DFT results

the gas-phase dissociative electron attachment e⁻ + AgH → Ag⁻ + H
functional: B2GP-PLYP-D3(BJ)//ωB97X-D3(BJ)
remark: not checked against measurements
0 K thermochemical limit for the reaction: 1.00 eV

the gas-phase dissociative electron attachment e⁻ + ZnCl(acac) → Zn(acac) + Cl⁻, acac: acetylacetonato
functional: PBE0-D3(BJ)//ωB97X-D3(BJ)
remark: not checked against measurements
0 K thermochemical limit for the reaction: 1.02 eV

gas-phase dissociative electron attachment e⁻ + tBuSH → StBu + H⁻, parent molecule: tert-butanethiol
functional: ωB97M-V//ωB97X-D3(BJ)
remark: not checked against measurements
0 K thermochemical limit for the reaction: 2.97 eV

gas-phase dissociative ionization e⁻ + ZnCl(OMe) → Zn(OMe)⁺ + Cl + 2 e⁻
functional: PBE0-D3(BJ)//ωB97X-D3(BJ)
remark: not checked against measurements
0 K thermochemical limit for the reaction: 12.81 eV

the gas-phase dissociative electron attachment e⁻ + GeH2F2 → GeH2F + F⁻
functional: B2GP-PLYP-D3(BJ)//ωB97X-D3(BJ)
remark: not checked against measurements
0 K thermochemical limit for the reaction: 2.18 eV

the gas-phase dissociative electron attachment e⁻ + CClBrI → CBrI⁻ + Cl
functional: PBE0-D3(BJ)//ωB97X-D3(BJ)
remark: not checked against measurements
0 K thermochemical limit for the reaction: 1.06 eV

F⁻ formation via the gas-phase ion-pair process OsF + e → F⁻ + Os⁺ + e
functional: B2GP-PLYP-D3(BJ)//ωB97X-D3(BJ)
remark: not checked against measurements; includes a large, rough spin-orbit shift
0 K thermochemical limit for the reaction: 9.37 eV

gas-phase dissociative ionization e⁻ + ReO2(NMe2) → ReO2 + NMe2⁺ + 2 e⁻
functional: PBE0-D3(BJ)//ωB97X-D3(BJ)
remark: not checked against measurements; a ground state's spin is unsure; the ion is taken intact, though it has a lower isomer
0 K thermochemical limit for the reaction: 13.00 eV

Y(NH2)(g) + e⁻ → Y(g) + NH2⁻(g)
functional: r²SCAN-D4//ωB97X-D3(BJ)
remark: not checked against measurements; an atom's spin-orbit lowering may be too small
0 K thermochemical limit for the reaction: 3.38 eV

gas-phase dissociative ionization e⁻ + BMe2Cl → BMeCl⁺ + CH3 + 2 e⁻
functional: ωB97M-V//ωB97X-D3(BJ)
remark: not checked against measurements
0 K thermochemical limit for the reaction: 11.08 eV

the gas-phase dissociative ionization e⁻ + Zn(Me-amd) → Zn⁺ + Me-amd + 2 e⁻, Me-amd: N,N'-dimethylacetamidinato
functional: B2GP-PLYP-D3(BJ)//ωB97X-D3(BJ)
remark: not checked against measurements
0 K thermochemical limit for the reaction: 10.59 eV

the gas-phase dissociative ionization e⁻ + CF3CH2CH3 → CF3 + C2H5⁺ + 2 e⁻, parent molecule: 1,1,1-trifluoropropane
functional: r²SCAN-D4//ωB97X-D3(BJ)
0 K thermochemical limit for the reaction: 12.22 eV

gas-phase dissociative ionization e⁻ + NEtMe2 → NMe2⁺ + C2H5 + 2 e⁻, parent molecule: ethyldimethylamine
functional: PBE0-D3(BJ)//ωB97X-D3(BJ)
remark: a ground state's spin is unsure; the ion is taken intact, though it has a lower isomer
0 K thermochemical limit for the reaction: 11.79 eV

the gas-phase dissociative ionization e⁻ + AlF3(py) → AlF2(py)⁺ + F + 2 e⁻, py: pyridine
functional: ωB97M-V//ωB97X-D3(BJ)
remark: not checked against measurements
0 K thermochemical limit for the reaction: 12.64 eV

the gas-phase dissociative ionization e⁻ + RhMe(CO)3 → RhMe(CO)2⁺ + CO + 2 e⁻
functional: B2GP-PLYP-D3(BJ)//ωB97X-D3(BJ)
remark: not checked against measurements
0 K thermochemical limit for the reaction: 9.62 eV

gas-phase dissociative electron attachment e⁻ + SbCl2(NMe2) → SbCl2 + NMe2⁻
functional: ωB97M-V//ωB97X-D3(BJ)
remark: not checked against measurements
0 K thermochemical limit for the reaction: 1.90 eV

gas-phase dissociative ionization e⁻ + P(vinyl)3 → P(vinyl)2⁺ + C2H3 + 2 e⁻
functional: B2GP-PLYP-D3(BJ)//ωB97X-D3(BJ)
remark: not checked against measurements
0 K thermochemical limit for the reaction: 10.46 eV

the gas-phase ion-pair formation e⁻ + NEt3 → CH3CH2N(CH2CH2)CH2CH3⁺ (rearranged) + H⁻ + e⁻, parent molecule: triethylamine
functional: PBE0-D3(BJ)//ωB97X-D3(BJ)
remark: not checked against measurements
0 K thermochemical limit for the reaction: 7.99 eV

loss of Br⁻ from IrOBr on gas-phase electron attachment to leave neutral IrO
functional: PBE0-D3(BJ)//ωB97X-D3(BJ)
remark: not checked against measurements; a ground state's spin is unsure
0 K thermochemical limit for the reaction: 0.16 eV

gas-phase negative ion formation via e⁻ + ClCO → CCl⁻ + O
functional: PBE0-D3(BJ)//ωB97X-D3(BJ)
remark: not checked against measurements
0 K thermochemical limit for the reaction: 6.02 eV

gas-phase dissociative ionization e⁻ + 1,4-C6H4(NH2)2 → C6H6N⁺ (SMILES Nc1cc[c]cc1) + NH2 + 2 e⁻, parent molecule: 1,4-diaminobenzene
functional: r²SCAN-D4//ωB97X-D3(BJ)
0 K thermochemical limit for the reaction: 11.59 eV

electron-induced dipolar dissociation of gaseous SiCl(NH2)2 into Cl⁻ and Si(NH2)2⁺
functional: r²SCAN-D4//ωB97X-D3(BJ)
remark: not checked against measurements
0 K thermochemical limit for the reaction: 7.44 eV

gas-phase electron-impact dissociative ionization Ga(allyl) + e⁻ → allyl⁺ + Ga + 2e⁻
functional: r²SCAN-D4//ωB97X-D3(BJ)
remark: not checked against measurements
0 K thermochemical limit for the reaction: 10.49 eV

the gas-phase dissociative ionization e⁻ + CHF2Br → CHFBr⁺ + F + 2 e⁻
functional: CCSD(T)//ωB97X-D3(BJ)
0 K thermochemical limit for the reaction: 13.32 eV